Relaxed structures from a DFT study of these cases, among others:
- the reaction HCl(g) → HCl(surface, split or whole) on initially bare wurtzite ZnO(10-10), after adsorbing 0.7 HCl per nm²
- the reaction HCl(g) → HCl(surface, split or whole) on initially bare wurtzite ZnO(10-10), after adsorbing 1.5 HCl per nm²
- the removal of one surface atom as ZnCl2(g) on initially bare wurtzite ZnO(10-10), after adsorbing 1.5 HCl per nm²
- the removal of one surface atom as H2O(g) on initially bare wurtzite ZnO(10-10), after adsorbing 1.5 HCl per nm²
- the reaction HCl(g) → HCl(surface, split or whole) on initially bare wurtzite ZnO(10-10), after adsorbing 3.0 HCl per nm²
- the removal of one surface atom as ZnCl2(g) on initially bare wurtzite ZnO(10-10), after adsorbing 3.0 HCl per nm²
- the removal of one surface atom as H2O(g) on initially bare wurtzite ZnO(10-10), after adsorbing 3.0 HCl per nm²
- the reaction HCl(g) → HCl(surface, split or whole) on initially bare wurtzite ZnO(10-10), after adsorbing 4.5 HCl per nm²

They can include metastable forms and reference structures, such as a clean host or a free molecule. Learned potentials proposed many of the starting structures, and made any amorphous part.

The surface at one coverage (ClHO64Zn64), relaxed in r2SCAN+rVV10 with the first 64 atoms held:
130
Lattice="12.9027 0 0 0 10.3924 0 0 0 29" pbc="T T F"
O 1.611 1.972 2
O 4.837 1.972 2
O 8.062 1.972 2
O 11.288 1.972 2
O 1.611 7.168 2
O 4.837 7.168 2
O 8.062 7.168 2
O 11.288 7.168 2
Zn 1.607 0.163 2.344
Zn 4.833 0.163 2.344
Zn 8.059 0.163 2.344
Zn 11.284 0.163 2.344
Zn 1.607 5.359 2.344
Zn 4.833 5.359 2.344
Zn 8.059 5.359 2.344
Zn 11.284 5.359 2.344
Zn 3.224 2.578 2.815
Zn 6.45 2.578 2.815
Zn 9.675 2.578 2.815
Zn 12.901 2.578 2.815
Zn 3.224 7.774 2.815
Zn 6.45 7.774 2.815
Zn 9.675 7.774 2.815
Zn 12.901 7.774 2.815
O 3.22 4.541 2.964
O 6.446 4.541 2.964
O 9.671 4.541 2.964
O 12.897 4.541 2.964
O 3.22 9.737 2.964
O 6.446 9.737 2.964
O 9.671 9.737 2.964
O 12.897 9.737 2.964
O 0.003 1.941 4.765
O 3.228 1.941 4.765
O 6.454 1.941 4.765
O 9.68 1.941 4.765
O 0.003 7.137 4.765
O 3.228 7.137 4.765
O 6.454 7.137 4.765
O 9.68 7.137 4.765
Zn -0.001 5.179 4.878
Zn 3.225 5.179 4.878
Zn 6.45 5.179 4.878
Zn 9.676 5.179 4.878
Zn -0.001 10.376 4.878
Zn 3.225 10.376 4.878
Zn 6.45 10.376 4.878
Zn 9.676 10.376 4.878
Zn 1.616 2.556 5.675
Zn 4.841 2.556 5.675
Zn 8.067 2.556 5.675
Zn 11.293 2.556 5.675
Zn 1.616 7.752 5.675
Zn 4.841 7.752 5.675
Zn 8.067 7.752 5.675
Zn 11.293 7.752 5.675
O 1.612 4.53 5.758
O 4.838 4.53 5.758
O 8.064 4.53 5.758
O 11.289 4.53 5.758
O 1.612 9.726 5.758
O 4.838 9.726 5.758
O 8.064 9.726 5.758
O 11.289 9.726 5.758
O 8.048 1.931 7.542
O 11.312 1.927 7.538
O 1.587 1.949 7.59
O 4.856 1.957 7.59
Zn 4.833 5.147 7.636
Zn 11.322 5.148 7.629
Zn 8.048 5.172 7.611
O 1.616 7.118 7.559
O 4.844 7.124 7.564
O 8.051 7.138 7.561
O 11.302 7.121 7.559
Zn 1.603 10.365 7.643
Zn 4.831 10.372 7.635
Zn 8.072 10.357 7.638
Zn 11.298 10.353 7.641
Zn 1.612 5.138 7.652
Zn 9.685 2.582 8.396
Zn 0.009 7.779 8.448
Zn 3.223 7.775 8.44
Zn 6.445 7.801 8.438
Zn 9.684 7.765 8.424
Zn 3.215 2.581 8.455
Zn 6.489 2.562 8.508
Zn 12.859 2.556 8.544
O 9.663 4.552 8.492
O 3.224 9.736 8.542
O 9.681 9.71 8.524
O 6.446 9.754 8.548
O 0.004 4.521 8.561
O 3.236 4.542 8.567
O 6.463 4.534 8.556
O 0.002 9.737 8.565
O 9.697 1.95 10.207
O 0.006 7.098 10.347
O 9.651 7.09 10.342
O 3.217 1.951 10.379
O 6.517 2 10.448
Zn 9.776 5.126 10.362
Zn 6.381 5.178 10.419
O 3.238 7.131 10.358
O 6.469 7.133 10.365
Zn 6.443 0.014 10.483
Zn 9.719 0.012 10.454
O 12.808 1.96 10.474
Zn 12.899 5.119 10.519
Zn 3.228 5.162 10.522
Zn 3.211 10.373 10.489
Zn 12.881 10.382 10.528
Zn 8.084 8.011 10.923
Zn 1.567 2.724 11.01
Zn 4.839 2.736 11.008
Zn 1.605 7.94 10.964
Zn 11.285 7.899 10.958
Zn 4.844 7.971 10.963
Zn 8.185 2.435 11.331
Zn 11.151 2.66 11.341
O 1.625 4.544 11.328
O 8.068 4.506 11.29
O 11.279 4.548 11.314
O 4.857 4.559 11.349
O 11.276 9.704 11.296
O 1.607 9.752 11.302
O 4.839 9.781 11.295
O 8.077 9.811 11.261
H 8.149 4.748 12.222
Cl 9.544 2.263 13.165

The surface at one coverage (Cl2H2O64Zn64), relaxed in r2SCAN+rVV10 with the first 64 atoms held:
132
Lattice="12.9027 0 0 0 10.3924 0 0 0 29" pbc="T T F"
O 1.611 1.972 2
O 4.837 1.972 2
O 8.062 1.972 2
O 11.288 1.972 2
O 1.611 7.168 2
O 4.837 7.168 2
O 8.062 7.168 2
O 11.288 7.168 2
Zn 1.607 0.163 2.344
Zn 4.833 0.163 2.344
Zn 8.059 0.163 2.344
Zn 11.284 0.163 2.344
Zn 1.607 5.359 2.344
Zn 4.833 5.359 2.344
Zn 8.059 5.359 2.344
Zn 11.284 5.359 2.344
Zn 3.224 2.578 2.815
Zn 6.45 2.578 2.815
Zn 9.675 2.578 2.815
Zn 12.901 2.578 2.815
Zn 3.224 7.774 2.815
Zn 6.45 7.774 2.815
Zn 9.675 7.774 2.815
Zn 12.901 7.774 2.815
O 3.22 4.541 2.964
O 6.446 4.541 2.964
O 9.671 4.541 2.964
O 12.897 4.541 2.964
O 3.22 9.737 2.964
O 6.446 9.737 2.964
O 9.671 9.737 2.964
O 12.897 9.737 2.964
O 0.003 1.941 4.765
O 3.228 1.941 4.765
O 6.454 1.941 4.765
O 9.68 1.941 4.765
O 0.003 7.137 4.765
O 3.228 7.137 4.765
O 6.454 7.137 4.765
O 9.68 7.137 4.765
Zn -0.001 5.179 4.878
Zn 3.225 5.179 4.878
Zn 6.45 5.179 4.878
Zn 9.676 5.179 4.878
Zn -0.001 10.376 4.878
Zn 3.225 10.376 4.878
Zn 6.45 10.376 4.878
Zn 9.676 10.376 4.878
Zn 1.616 2.556 5.675
Zn 4.841 2.556 5.675
Zn 8.067 2.556 5.675
Zn 11.293 2.556 5.675
Zn 1.616 7.752 5.675
Zn 4.841 7.752 5.675
Zn 8.067 7.752 5.675
Zn 11.293 7.752 5.675
O 1.612 4.53 5.758
O 4.838 4.53 5.758
O 8.064 4.53 5.758
O 11.289 4.53 5.758
O 1.612 9.726 5.758
O 4.838 9.726 5.758
O 8.064 9.726 5.758
O 11.289 9.726 5.758
O 1.614 1.941 7.546
O 1.614 7.138 7.547
O 4.826 1.939 7.566
O 8.066 1.932 7.568
O 11.305 1.939 7.566
Zn 8.065 5.15 7.649
Zn 1.614 5.175 7.615
Zn 4.846 5.162 7.633
Zn 11.283 5.162 7.633
O 4.825 7.137 7.568
O 8.066 7.129 7.569
O 11.306 7.137 7.568
Zn 8.065 10.346 7.649
Zn 1.613 10.37 7.616
Zn 4.845 10.357 7.634
Zn 11.285 10.357 7.634
Zn 0.024 2.583 8.468
Zn 3.204 2.582 8.469
Zn 6.445 2.572 8.456
Zn 9.686 2.572 8.456
O 0.012 4.547 8.534
O 3.215 4.547 8.535
Zn 0.026 7.779 8.473
Zn 3.203 7.779 8.472
Zn 6.445 7.768 8.456
Zn 9.686 7.768 8.456
O 0.014 9.743 8.539
O 3.213 9.743 8.539
O 6.446 4.534 8.553
O 9.683 4.534 8.553
O 6.446 9.73 8.553
O 9.684 9.73 8.553
O 0.043 1.95 10.345
O 3.185 1.95 10.346
O 6.437 1.925 10.371
O 9.694 1.925 10.371
Zn 3.289 5.198 10.406
Zn 12.841 5.198 10.407
O 6.437 7.121 10.371
O 9.694 7.121 10.371
O 0.047 7.151 10.352
O 3.181 7.151 10.352
Zn 3.286 10.39 10.413
Zn 12.844 10.39 10.413
Zn 6.447 5.151 10.513
Zn 9.683 5.151 10.513
Zn 6.447 10.347 10.513
Zn 9.683 10.347 10.513
Zn 4.808 2.717 11.008
Zn 8.065 2.723 10.985
Zn 11.323 2.717 11.008
Zn 4.808 7.912 11.008
Zn 8.066 7.919 10.985
Zn 11.323 7.913 11.008
O 1.614 4.495 11.279
O 4.818 4.541 11.304
O 8.065 4.539 11.304
O 11.312 4.541 11.304
O 1.614 9.695 11.304
O 4.819 9.736 11.307
O 8.065 9.736 11.303
O 11.311 9.737 11.307
Zn 1.614 2.509 11.412
Zn 1.614 7.705 11.432
H 1.614 4.92 12.166
H 1.613 10.131 12.186
Cl 1.609 1.58 13.389
Cl 1.615 6.729 13.389

The surface at one coverage (Cl4H4O64Zn64), relaxed in r2SCAN+rVV10 with the first 64 atoms held:
136
Lattice="12.9027 0 0 0 10.3924 0 0 0 29" pbc="T T F"
O 1.611 1.972 2
O 4.837 1.972 2
O 8.062 1.972 2
O 11.288 1.972 2
O 1.611 7.168 2
O 4.837 7.168 2
O 8.062 7.168 2
O 11.288 7.168 2
Zn 1.607 0.163 2.344
Zn 4.833 0.163 2.344
Zn 8.059 0.163 2.344
Zn 11.284 0.163 2.344
Zn 1.607 5.359 2.344
Zn 4.833 5.359 2.344
Zn 8.059 5.359 2.344
Zn 11.284 5.359 2.344
Zn 3.224 2.578 2.815
Zn 6.45 2.578 2.815
Zn 9.675 2.578 2.815
Zn 12.901 2.578 2.815
Zn 3.224 7.774 2.815
Zn 6.45 7.774 2.815
Zn 9.675 7.774 2.815
Zn 12.901 7.774 2.815
O 3.22 4.541 2.964
O 6.446 4.541 2.964
O 9.671 4.541 2.964
O 12.897 4.541 2.964
O 3.22 9.737 2.964
O 6.446 9.737 2.964
O 9.671 9.737 2.964
O 12.897 9.737 2.964
O 0.003 1.941 4.765
O 3.228 1.941 4.765
O 6.454 1.941 4.765
O 9.68 1.941 4.765
O 0.003 7.137 4.765
O 3.228 7.137 4.765
O 6.454 7.137 4.765
O 9.68 7.137 4.765
Zn -0.001 5.179 4.878
Zn 3.225 5.179 4.878
Zn 6.45 5.179 4.878
Zn 9.676 5.179 4.878
Zn -0.001 10.376 4.878
Zn 3.225 10.376 4.878
Zn 6.45 10.376 4.878
Zn 9.676 10.376 4.878
Zn 1.616 2.556 5.675
Zn 4.841 2.556 5.675
Zn 8.067 2.556 5.675
Zn 11.293 2.556 5.675
Zn 1.616 7.752 5.675
Zn 4.841 7.752 5.675
Zn 8.067 7.752 5.675
Zn 11.293 7.752 5.675
O 1.612 4.53 5.758
O 4.838 4.53 5.758
O 8.064 4.53 5.758
O 11.289 4.53 5.758
O 1.612 9.726 5.758
O 4.838 9.726 5.758
O 8.064 9.726 5.758
O 11.289 9.726 5.758
O 8.02 7.127 7.544
O 11.327 7.136 7.545
O 1.579 1.94 7.568
O 4.887 1.95 7.566
O 8.014 1.939 7.564
O 11.353 1.953 7.564
Zn 1.593 5.172 7.625
Zn 4.868 5.174 7.623
Zn 8.034 5.157 7.624
Zn 11.307 5.17 7.619
O 4.885 7.144 7.571
O 1.591 7.15 7.59
Zn 1.603 10.36 7.629
Zn 4.845 10.376 7.624
Zn 8.033 10.363 7.623
Zn 11.309 10.384 7.618
Zn 3.234 2.598 8.391
Zn 9.678 2.571 8.377
Zn 3.258 7.753 8.446
Zn 9.666 7.769 8.372
O 9.684 4.528 8.473
O 3.233 4.564 8.504
Zn 12.879 7.773 8.528
O 3.231 9.717 8.515
O 9.684 9.728 8.471
Zn 6.455 2.547 8.61
Zn 0.017 2.564 8.593
O 6.44 4.521 8.578
O 12.892 4.539 8.578
Zn 6.471 7.766 8.572
O 6.431 9.746 8.585
O 12.892 9.748 8.596
O 3.254 1.924 10.202
O 9.703 1.893 10.186
O 9.69 7.091 10.176
Zn 9.566 5.155 10.336
O 3.27 7.121 10.329
Zn 9.564 10.349 10.338
Zn 3.155 5.154 10.39
Zn 3.15 10.384 10.375
Zn 0.086 0.014 10.467
O 0.03 1.981 10.548
Zn 0.087 5.142 10.458
Zn 6.561 5.161 10.458
O 6.527 7.136 10.456
O 12.854 7.129 10.463
Zn 6.543 10.345 10.474
O 6.468 1.932 10.554
Zn 1.651 7.866 11.017
Zn 4.773 2.491 11.328
Zn 11.209 2.478 11.294
Zn 1.781 2.615 11.345
Zn 8.218 2.572 11.322
O 1.635 4.503 11.306
O 4.847 4.496 11.287
O 8.098 4.453 11.283
O 11.266 4.511 11.296
Zn 11.183 7.68 11.283
Zn 8.211 7.772 11.32
O 1.633 9.699 11.306
O 4.815 9.685 11.324
O 8.091 9.661 11.294
O 11.276 9.711 11.294
Zn 4.875 7.646 11.374
H 11.136 4.795 12.214
H 4.79 4.901 12.179
H 4.728 9.969 12.247
H 11.135 9.989 12.212
Cl 3.385 2.046 13.122
Cl 9.877 2.056 13.118
Cl 9.873 7.259 13.112
Cl 4.66 6.805 13.389

The surface at one coverage (Cl4H4O64Zn64), relaxed in r2SCAN+rVV10 with the first 64 atoms held:
136
Lattice="12.9027 0 0 0 10.3924 0 0 0 29" pbc="T T F"
O 1.611 1.972 2
O 4.837 1.972 2
O 8.062 1.972 2
O 11.288 1.972 2
O 1.611 7.168 2
O 4.837 7.168 2
O 8.062 7.168 2
O 11.288 7.168 2
Zn 1.607 0.163 2.344
Zn 4.833 0.163 2.344
Zn 8.059 0.163 2.344
Zn 11.284 0.163 2.344
Zn 1.607 5.359 2.344
Zn 4.833 5.359 2.344
Zn 8.059 5.359 2.344
Zn 11.284 5.359 2.344
Zn 3.224 2.578 2.815
Zn 6.45 2.578 2.815
Zn 9.675 2.578 2.815
Zn 12.901 2.578 2.815
Zn 3.224 7.774 2.815
Zn 6.45 7.774 2.815
Zn 9.675 7.774 2.815
Zn 12.901 7.774 2.815
O 3.22 4.541 2.964
O 6.446 4.541 2.964
O 9.671 4.541 2.964
O 12.897 4.541 2.964
O 3.22 9.737 2.964
O 6.446 9.737 2.964
O 9.671 9.737 2.964
O 12.897 9.737 2.964
O 0.003 1.941 4.765
O 3.228 1.941 4.765
O 6.454 1.941 4.765
O 9.68 1.941 4.765
O 0.003 7.137 4.765
O 3.228 7.137 4.765
O 6.454 7.137 4.765
O 9.68 7.137 4.765
Zn -0.001 5.179 4.878
Zn 3.225 5.179 4.878
Zn 6.45 5.179 4.878
Zn 9.676 5.179 4.878
Zn -0.001 10.376 4.878
Zn 3.225 10.376 4.878
Zn 6.45 10.376 4.878
Zn 9.676 10.376 4.878
Zn 1.616 2.556 5.675
Zn 4.841 2.556 5.675
Zn 8.067 2.556 5.675
Zn 11.293 2.556 5.675
Zn 1.616 7.752 5.675
Zn 4.841 7.752 5.675
Zn 8.067 7.752 5.675
Zn 11.293 7.752 5.675
O 1.612 4.53 5.758
O 4.838 4.53 5.758
O 8.064 4.53 5.758
O 11.289 4.53 5.758
O 1.612 9.726 5.758
O 4.838 9.726 5.758
O 8.064 9.726 5.758
O 11.289 9.726 5.758
O 4.786 1.936 7.569
O 11.237 1.936 7.569
O 1.672 1.959 7.566
O 8.124 1.959 7.566
Zn 1.653 5.16 7.627
Zn 4.824 5.19 7.611
Zn 8.104 5.161 7.627
Zn 11.275 5.19 7.611
O 1.668 7.132 7.568
O 8.12 7.132 7.568
O 4.782 7.155 7.566
O 11.233 7.155 7.566
Zn 1.629 10.386 7.611
Zn 4.8 10.357 7.627
Zn 8.08 10.386 7.612
Zn 11.251 10.357 7.627
Zn -0.001 2.573 8.379
Zn 6.45 2.573 8.379
Zn 0.004 7.769 8.379
Zn 6.455 7.769 8.379
O 6.447 4.534 8.466
O 12.899 4.534 8.466
O 0.005 9.73 8.466
O 6.456 9.73 8.466
Zn 3.232 2.565 8.608
Zn 9.683 2.565 8.609
O 3.258 4.543 8.592
O 9.709 4.543 8.591
Zn 3.222 7.761 8.608
Zn 9.674 7.761 8.608
O 3.195 9.739 8.591
O 9.646 9.739 8.591
O 0.037 1.909 10.194
O 6.489 1.909 10.194
O 6.416 7.105 10.194
O 12.868 7.105 10.194
Zn 0.082 5.159 10.324
Zn 6.533 5.159 10.323
Zn 6.372 10.355 10.323
Zn 12.823 10.355 10.323
Zn 3.197 5.174 10.466
Zn 9.648 5.174 10.466
Zn 3.257 10.37 10.466
Zn 9.708 10.37 10.466
O 3.226 1.965 10.563
O 9.678 1.965 10.563
O 3.227 7.162 10.563
O 9.679 7.161 10.563
Zn 4.967 2.394 11.337
Zn 11.418 2.393 11.338
Zn 1.503 2.666 11.302
Zn 7.954 2.666 11.304
O 4.885 4.456 11.314
O 11.337 4.456 11.314
O 1.608 4.553 11.267
O 8.06 4.553 11.267
Zn 1.487 7.59 11.338
Zn 7.938 7.59 11.337
Zn 4.951 7.862 11.303
Zn 11.402 7.862 11.303
O 1.568 9.653 11.315
O 4.845 9.749 11.268
O 8.019 9.652 11.315
O 11.296 9.749 11.267
H 5.022 4.762 12.223
H 11.473 4.762 12.223
H 1.431 9.959 12.223
H 7.882 9.958 12.223
Cl 0.001 2.106 13.123
Cl 6.455 2.107 13.123
Cl -0.001 7.299 13.122
Cl 6.45 7.297 13.122

The surface at one coverage (Cl6H6O64Zn64), relaxed in r2SCAN+rVV10 with the first 64 atoms held:
140
Lattice="12.9027 0 0 0 10.3924 0 0 0 29" pbc="T T F"
O 1.611 1.972 2
O 4.837 1.972 2
O 8.062 1.972 2
O 11.288 1.972 2
O 1.611 7.168 2
O 4.837 7.168 2
O 8.062 7.168 2
O 11.288 7.168 2
Zn 1.607 0.163 2.344
Zn 4.833 0.163 2.344
Zn 8.059 0.163 2.344
Zn 11.284 0.163 2.344
Zn 1.607 5.359 2.344
Zn 4.833 5.359 2.344
Zn 8.059 5.359 2.344
Zn 11.284 5.359 2.344
Zn 3.224 2.578 2.815
Zn 6.45 2.578 2.815
Zn 9.675 2.578 2.815
Zn 12.901 2.578 2.815
Zn 3.224 7.774 2.815
Zn 6.45 7.774 2.815
Zn 9.675 7.774 2.815
Zn 12.901 7.774 2.815
O 3.22 4.541 2.964
O 6.446 4.541 2.964
O 9.671 4.541 2.964
O 12.897 4.541 2.964
O 3.22 9.737 2.964
O 6.446 9.737 2.964
O 9.671 9.737 2.964
O 12.897 9.737 2.964
O 0.003 1.941 4.765
O 3.228 1.941 4.765
O 6.454 1.941 4.765
O 9.68 1.941 4.765
O 0.003 7.137 4.765
O 3.228 7.137 4.765
O 6.454 7.137 4.765
O 9.68 7.137 4.765
Zn -0.001 5.179 4.878
Zn 3.225 5.179 4.878
Zn 6.45 5.179 4.878
Zn 9.676 5.179 4.878
Zn -0.001 10.376 4.878
Zn 3.225 10.376 4.878
Zn 6.45 10.376 4.878
Zn 9.676 10.376 4.878
Zn 1.616 2.556 5.675
Zn 4.841 2.556 5.675
Zn 8.067 2.556 5.675
Zn 11.293 2.556 5.675
Zn 1.616 7.752 5.675
Zn 4.841 7.752 5.675
Zn 8.067 7.752 5.675
Zn 11.293 7.752 5.675
O 1.612 4.53 5.758
O 4.838 4.53 5.758
O 8.064 4.53 5.758
O 11.289 4.53 5.758
O 1.612 9.726 5.758
O 4.838 9.726 5.758
O 8.064 9.726 5.758
O 11.289 9.726 5.758
O 11.291 1.923 7.525
O 4.84 7.119 7.525
O 1.624 1.955 7.567
O 4.841 1.962 7.601
O 8.056 1.954 7.566
Zn 4.838 5.147 7.628
Zn 1.614 5.185 7.614
Zn 8.065 5.186 7.613
Zn 11.29 5.194 7.607
O 1.605 7.15 7.566
O 8.076 7.152 7.568
O 11.292 7.158 7.601
Zn 11.29 10.344 7.628
Zn 1.614 10.383 7.613
Zn 4.839 10.39 7.607
Zn 8.065 10.381 7.614
Zn 9.7 2.569 8.461
Zn 12.882 2.57 8.461
O 3.204 4.526 8.525
O 6.474 4.526 8.523
O 9.683 4.555 8.549
O 12.897 4.555 8.549
Zn 3.248 7.765 8.461
Zn 6.431 7.766 8.46
O 0.022 9.723 8.524
O 9.656 9.722 8.525
O 3.232 9.751 8.549
O 6.446 9.752 8.549
Zn 3.219 2.562 8.554
Zn 6.463 2.562 8.553
Zn 0.012 7.759 8.552
Zn 9.671 7.758 8.555
O 9.751 1.935 10.285
O 12.829 1.935 10.285
O 3.3 7.131 10.285
O 6.378 7.131 10.284
Zn 3.325 5.176 10.383
Zn 6.352 5.176 10.381
Zn 9.705 5.187 10.385
Zn 12.874 5.191 10.383
Zn 3.253 10.383 10.384
Zn 6.423 10.387 10.383
Zn 9.776 10.372 10.383
Zn 12.803 10.372 10.381
O 3.172 1.938 10.45
O 6.511 1.94 10.451
O 0.06 7.136 10.45
O 9.624 7.134 10.452
Zn 1.515 2.459 11.319
Zn 8.168 2.46 11.323
O 11.291 4.407 11.308
O 1.623 4.51 11.308
O 4.839 4.484 11.262
O 8.053 4.512 11.308
Zn 1.716 7.656 11.323
Zn 7.966 7.656 11.318
O 4.84 9.603 11.308
O 1.602 9.707 11.308
O 8.074 9.706 11.308
O 11.29 9.68 11.262
Zn 4.841 2.615 11.468
Zn 11.294 7.811 11.468
Zn 11.293 2.355 11.551
Zn 4.841 7.551 11.551
H 1.65 4.791 12.235
H 8.021 4.8 12.233
H 11.293 4.885 12.176
H 1.571 9.996 12.233
H 8.101 9.987 12.236
H 4.841 10.081 12.176
Cl 0.276 2.093 13.192
Cl 9.423 2.108 13.192
Cl 2.97 7.303 13.193
Cl 6.725 7.289 13.191
Cl 4.849 1.411 13.329
Cl 11.311 6.606 13.328

The surface at one coverage (Cl8H8O64Zn64), relaxed in r2SCAN+rVV10 with the first 64 atoms held:
144
Lattice="12.9027 0 0 0 10.3924 0 0 0 29" pbc="T T F"
O 1.611 1.972 2
O 4.837 1.972 2
O 8.062 1.972 2
O 11.288 1.972 2
O 1.611 7.168 2
O 4.837 7.168 2
O 8.062 7.168 2
O 11.288 7.168 2
Zn 1.607 0.163 2.344
Zn 4.833 0.163 2.344
Zn 8.059 0.163 2.344
Zn 11.284 0.163 2.344
Zn 1.607 5.359 2.344
Zn 4.833 5.359 2.344
Zn 8.059 5.359 2.344
Zn 11.284 5.359 2.344
Zn 3.224 2.578 2.815
Zn 6.45 2.578 2.815
Zn 9.675 2.578 2.815
Zn 12.901 2.578 2.815
Zn 3.224 7.774 2.815
Zn 6.45 7.774 2.815
Zn 9.675 7.774 2.815
Zn 12.901 7.774 2.815
O 3.22 4.541 2.964
O 6.446 4.541 2.964
O 9.671 4.541 2.964
O 12.897 4.541 2.964
O 3.22 9.737 2.964
O 6.446 9.737 2.964
O 9.671 9.737 2.964
O 12.897 9.737 2.964
O 0.003 1.941 4.765
O 3.228 1.941 4.765
O 6.454 1.941 4.765
O 9.68 1.941 4.765
O 0.003 7.137 4.765
O 3.228 7.137 4.765
O 6.454 7.137 4.765
O 9.68 7.137 4.765
Zn -0.001 5.179 4.878
Zn 3.225 5.179 4.878
Zn 6.45 5.179 4.878
Zn 9.676 5.179 4.878
Zn -0.001 10.376 4.878
Zn 3.225 10.376 4.878
Zn 6.45 10.376 4.878
Zn 9.676 10.376 4.878
Zn 1.616 2.556 5.675
Zn 4.841 2.556 5.675
Zn 8.067 2.556 5.675
Zn 11.293 2.556 5.675
Zn 1.616 7.752 5.675
Zn 4.841 7.752 5.675
Zn 8.067 7.752 5.675
Zn 11.293 7.752 5.675
O 1.612 4.53 5.758
O 4.838 4.53 5.758
O 8.064 4.53 5.758
O 11.289 4.53 5.758
O 1.612 9.726 5.758
O 4.838 9.726 5.758
O 8.064 9.726 5.758
O 11.289 9.726 5.758
O 1.622 1.949 7.56
O 4.836 1.949 7.56
O 8.073 1.948 7.559
O 11.288 1.948 7.559
Zn 1.621 5.179 7.614
Zn 4.83 5.179 7.613
Zn 8.073 5.179 7.614
Zn 11.281 5.18 7.613
O 1.619 7.144 7.559
O 4.834 7.145 7.559
O 8.071 7.145 7.561
O 11.284 7.145 7.561
Zn 1.622 10.376 7.613
Zn 4.83 10.375 7.613
Zn 8.073 10.374 7.614
Zn 11.282 10.374 7.614
Zn 3.229 2.53 8.543
Zn 9.681 2.531 8.539
Zn 0.003 2.582 8.494
Zn 6.455 2.582 8.493
O -0.001 4.562 8.536
O 6.452 4.562 8.537
Zn 3.227 7.728 8.54
Zn 9.678 7.724 8.546
Zn 0.001 7.777 8.494
Zn 6.452 7.777 8.495
O 0.001 9.758 8.536
O 6.451 9.758 8.535
O 3.226 4.515 8.553
O 9.678 4.516 8.554
O 3.226 9.713 8.554
O 9.677 9.71 8.553
O 0.007 2.001 10.338
O 6.455 2.001 10.337
O 6.451 7.196 10.338
O 12.901 7.196 10.337
Zn 0.003 0.058 10.351
Zn 6.447 0.059 10.35
O 3.231 1.89 10.389
O 9.683 1.893 10.385
Zn 9.677 5.148 10.387
Zn 3.226 5.153 10.384
Zn 6.45 5.254 10.353
Zn 12.897 5.254 10.353
O 3.226 7.09 10.384
O 9.677 7.085 10.394
Zn 3.226 10.346 10.387
Zn 9.677 10.348 10.384
O 1.579 4.485 11.308
O 4.869 4.479 11.314
O 8.032 4.478 11.312
O 11.319 4.473 11.319
O 1.582 9.675 11.314
O 4.869 9.671 11.314
O 8.03 9.682 11.308
O 11.323 9.677 11.307
Zn 1.606 2.41 11.539
Zn 4.836 2.409 11.549
Zn 8.056 2.403 11.537
Zn 11.289 2.403 11.55
Zn 1.606 7.601 11.541
Zn 4.84 7.603 11.545
Zn 8.06 7.608 11.547
Zn 11.289 7.608 11.549
H 1.553 4.816 12.222
H 4.9 4.82 12.225
H 8 4.812 12.225
H 11.358 4.819 12.227
H 1.549 10.011 12.226
H 4.909 10.017 12.222
H 8.002 10.015 12.222
H 11.355 10.015 12.219
Cl 6.412 1.5 13.151
Cl 12.876 1.502 13.152
Cl 6.454 6.706 13.153
Cl 12.886 6.701 13.152
Cl 9.646 2.523 13.275
Cl 3.196 2.563 13.277
Cl 3.219 7.723 13.273
Cl 9.672 7.787 13.279
